Computed values

Compound	Case	Method	Remark	Ni magnetic moment (Hirshfeld) [μB]	net spin moment [μB]
single Ni atom on freestanding 1T-HfS$_{2}$ monolayer with two S vacancies at nearest sites on opposite faces	at its final position after adsorption	r²SCAN+rVV10	the spin state depends on the k-mesh	0.03	2